Simulation summary

Bi₂MgMnO₆ (space group R3)
functional: r2SCAN+U
bulk modulus B: 114 GPa